First-principles data

We ran HSE06@PBE on Ga2AlPAs2 [#156] and found that its computed E_g^dir is 1.880 eV.

We ran GGA-PBEsol on BaAu2 [#191] and found that its E_form is -0.66 eV per atom.